DFT results

r2SCAN predicts that Ba3 Ca1 Ir2 O8 [P-3m1] has a ΔEf of -1.9 eV per atom.